Calculated properties

Fe4AlGe [C2/m, no. 12] (transition: Curie) was studied in r2SCAN linear response, where its TC^MFA (linear response) equals 2037 K, its paramagnetic Curie temperature θp from linear-response theory equals 2036 K and its magnon band width W_mag (linear-response method) equals 893 meV.